Task: estimate the DFT-r2SCAN result for La2AuGa (#123).
Answer: volume-normalised absorption cross-section of a small spherical particle in water over 400–700 nm 21 μm²/μm³ and volume-normalised absorption cross-section of a small spherical particle in water over 700–1350 nm 4.2 μm²/μm³

Task: estimate the DFT-r2SCAN result for Sc3Cu4Ga2 (#164).
Answer: volume-normalised absorption cross-section of a small spherical particle in water over 400–700 nm 17 μm²/μm³ and volume-normalised absorption cross-section of a small spherical particle in water over 700–1350 nm 4.3 μm²/μm³

Task: estimate the DFT-r2SCAN result for YRhPt4 (#65).
Answer: volume-normalised absorption cross-section of a small spherical particle in water over 400–700 nm 14 μm²/μm³ and volume-normalised absorption cross-section of a small spherical particle in water over 700–1350 nm 3.4 μm²/μm³

Q: What does DFT-r2SCAN give for MnGaCr4S8 (#216)?
A: The volume-normalised absorption cross-section of a small spherical particle in water over 400–700 nm is 7.5 μm²/μm³ and the volume-normalised absorption cross-section of a small spherical particle in water over 700–1350 nm is 3.0 μm²/μm³.

Q: What does DFT-r2SCAN give for ScZn3 (#63)?
A: The volume-normalised absorption cross-section of a small spherical particle in water over 400–700 nm is 19 μm²/μm³ and the volume-normalised absorption cross-section of a small spherical particle in water over 700–1350 nm is 4.8 μm²/μm³.

Q: What does DFT-r2SCAN give for Ag4Au4In3 (#71)?
A: The volume-normalised absorption cross-section of a small spherical particle in water over 400–700 nm is 18 μm²/μm³ and the volume-normalised absorption cross-section of a small spherical particle in water over 700–1350 nm is 1.6 μm²/μm³.

Q: What does DFT-r2SCAN give for BaCa2MgAu4 (#166)?
A: The volume-normalised absorption cross-section of a small spherical particle in water over 400–700 nm is 28 μm²/μm³ and the volume-normalised absorption cross-section of a small spherical particle in water over 700–1350 nm is 4.8 μm²/μm³.

Task: estimate the DFT-r2SCAN result for Hf3Co2Ir (Cmmm).
Answer: volume-normalised absorption cross-section of a small spherical particle in water over 400–700 nm 11 μm²/μm³ and volume-normalised absorption cross-section of a small spherical particle in water over 700–1350 nm 6.9 μm²/μm³

Task: estimate the DFT-r2SCAN result for TiPd5Sb (#123).
Answer: volume-normalised absorption cross-section of a small spherical particle in water over 400–700 nm 10 μm²/μm³ and volume-normalised absorption cross-section of a small spherical particle in water over 700–1350 nm 2.7 μm²/μm³

Task: estimate the DFT-r2SCAN result for ZrSiSb2 (#6).
Answer: volume-normalised absorption cross-section of a small spherical particle in water over 400–700 nm 8.5 μm²/μm³ and volume-normalised absorption cross-section of a small spherical particle in water over 700–1350 nm 2.3 μm²/μm³

Q: What does DFT-r2SCAN give for Ba2Cu4BiSb3 (#115)?
A: The volume-normalised absorption cross-section of a small spherical particle in water over 400–700 nm is 13 μm²/μm³ and the volume-normalised absorption cross-section of a small spherical particle in water over 700–1350 nm is 10 μm²/μm³.

Q: What does DFT-r2SCAN give for CaYZn3 (#63)?
A: The volume-normalised absorption cross-section of a small spherical particle in water over 400–700 nm is 40 μm²/μm³ and the volume-normalised absorption cross-section of a small spherical particle in water over 700–1350 nm is 5.2 μm²/μm³.

Task: estimate the DFT-r2SCAN result for Ca3YZr2N6 (#12).
Answer: volume-normalised absorption cross-section of a small spherical particle in water over 400–700 nm 12 μm²/μm³ and volume-normalised absorption cross-section of a small spherical particle in water over 700–1350 nm 11 μm²/μm³

Task: estimate the DFT-r2SCAN result for ScPdAgIn (#216).
Answer: volume-normalised absorption cross-section of a small spherical particle in water over 400–700 nm 21 μm²/μm³ and volume-normalised absorption cross-section of a small spherical particle in water over 700–1350 nm 5.7 μm²/μm³

Q: What does DFT-r2SCAN give for SrIrPdGe2 (#119)?
A: The volume-normalised absorption cross-section of a small spherical particle in water over 400–700 nm is 21 μm²/μm³ and the volume-normalised absorption cross-section of a small spherical particle in water over 700–1350 nm is 8.2 μm²/μm³.

Q: What does DFT-r2SCAN give for SrIrCu (#74)?
A: The volume-normalised absorption cross-section of a small spherical particle in water over 400–700 nm is 18 μm²/μm³ and the volume-normalised absorption cross-section of a small spherical particle in water over 700–1350 nm is 4.4 μm²/μm³.

Task: estimate the DFT-r2SCAN result for TiFe6Ga (#65).
Answer: volume-normalised absorption cross-section of a small spherical particle in water over 400–700 nm 13 μm²/μm³ and volume-normalised absorption cross-section of a small spherical particle in water over 700–1350 nm 5.3 μm²/μm³

Q: What does DFT-r2SCAN give for Au2AgSn (Fm-3m)?
A: The volume-normalised absorption cross-section of a small spherical particle in water over 400–700 nm is 8.9 μm²/μm³ and the volume-normalised absorption cross-section of a small spherical particle in water over 700–1350 nm is 2.7 μm²/μm³.

Q: What does DFT-r2SCAN give for Y6BS5 (#12)?
A: The volume-normalised absorption cross-section of a small spherical particle in water over 400–700 nm is 25 μm²/μm³ and the volume-normalised absorption cross-section of a small spherical particle in water over 700–1350 nm is 19 μm²/μm³.

Task: estimate the DFT-r2SCAN result for Sc3Pd4In (#166).
Answer: volume-normalised absorption cross-section of a small spherical particle in water over 400–700 nm 25 μm²/μm³ and volume-normalised absorption cross-section of a small spherical particle in water over 700–1350 nm 6.8 μm²/μm³

Task: estimate the DFT-r2SCAN result for YHf2Pt2 (I4/mmm).
Answer: volume-normalised absorption cross-section of a small spherical particle in water over 400–700 nm 20 μm²/μm³ and volume-normalised absorption cross-section of a small spherical particle in water over 700–1350 nm 7.1 μm²/μm³

Task: estimate the DFT-r2SCAN result for TiPt14Cu (#123).
Answer: volume-normalised absorption cross-section of a small spherical particle in water over 400–700 nm 11 μm²/μm³ and volume-normalised absorption cross-section of a small spherical particle in water over 700–1350 nm 2.4 μm²/μm³

Task: estimate the DFT-r2SCAN result for Hf2In3 (#83).
Answer: volume-normalised absorption cross-section of a small spherical particle in water over 400–700 nm 11 μm²/μm³ and volume-normalised absorption cross-section of a small spherical particle in water over 700–1350 nm 5.0 μm²/μm³

Q: What does DFT-r2SCAN give for TiFeZn (#107)?
A: The volume-normalised absorption cross-section of a small spherical particle in water over 400–700 nm is 12 μm²/μm³ and the volume-normalised absorption cross-section of a small spherical particle in water over 700–1350 nm is 5.1 μm²/μm³.